First-principles data

cubic PbSrZrSnO$_6$ (space group F$\bar{4}$3m) by rVV10 (remark: without LO-TO splitting) -> highest phonon wavenumber at q = 0 (without LO–TO splitting) 792 cm^-1
orthorhombic InB$_7$N$_8$ (space group Imm2) by PET-OMat-S (machine-learned potential) (remark: doubtful: it includes the strain energy of another functional's geometry) -> E$_f$ -0.51 eV per atom
CdPb$_3$O$_4$, atomically thin sheet by RPBE (remark: doubtful) -> ionization potential (IP) 4.43 eV
trigonal HfWS$_3$Se (space group P3m1), in the ReWS$_3$Se lattice by PBE+D3(BJ) -> mean NN distance 2.462 Å, mean bond length between the Hf site and its 6 nearest neighbours 2.480 Å
monoclinic YScInN$_3$ (space group C2/m), ordered C2/m structure with 71% unlike-atom pairs by SevenNet-0 (machine-learned potential) -> energy measured from that of the C2/m ordering with an unlike-pair fraction of 57% 7.634 meV per atom
rhombohedral Sc$_2$Y$_2$AlN$_5$ (space group R3m), ε$_{biax}$ = +2.25% in the (0001) plane by GGA-PBEsol -> strain perpendicular to the (0001) plane -1.078 %
orthorhombic MnFe$_2$ (space group Cmme), ε$_{biax}$ = +1.6% in the (100) plane by GGA-PBEsol -> longest Fe bond length in the first coordination shell 2.440 Å, strain perpendicular to the (100) plane -1.759 %
GaBAsSb (space group P3m1) by GGA-PBEsol -> E$_f$ 0.22 eV per atom
rhombohedral AsSbSe$_2$Te (space group R3m) by PBE+D3(BJ) -> shear modulus (VRH average) 27.71 GPa, Young's modulus (Voigt–Reuss–Hill average) 68.59 GPa, elastic tensor component C$_{11}$ 95.63 GPa, elastic tensor component C$_{12}$ 28.35 GPa, elastic tensor component C$_{13}$ 28.10 GPa
tetragonal TaZr$_2$N$_3$ (space group I4/mmm) by PET-OMat-S (machine-learned potential) -> mean atomic volume 11.7 Å^3/atom
tetragonal ordered Cd$_{0.2}$Hg$_{0.8}$S (space group I$\bar{4}$m2) by PET-OMat-S (machine-learned potential) (remark: without LO-TO splitting) -> highest phonon wavenumber at q = 0 (without LO–TO splitting) 257 cm^-1
chalcopyrite MgSiAs2 (space group I-42d) by SevenNet-0 (machine-learned potential) -> mean atomic volume 24.1 Å^3/atom
C14 TiZn$_2$, ε$_{biax}$ = +3% in the (0001) plane by PET-OMat-S (machine-learned potential) -> strain energy 15.23 meV per atom, mean in-plane normal stress in the tension-positive convention 5.081 GPa
tetragonal Sc$_2$Y$_3$GaN$_6$ (space group P4mm) by GGA-PBE -> computed smallest valence-to-conduction band gap at the same k-point 0.254 eV
tetragonal MgLa$_2$O$_4$ (space group I4/mmm) by r2SCAN+rVV10 -> computed smallest valence-to-conduction band gap at the same k-point 2.991 eV
IrNi7Ge2Si6 (space group Pm), +3% biaxial strain in the (001) plane, other dimensions held by r2SCAN+rVV10 -> computed electronic band gap 0.00 eV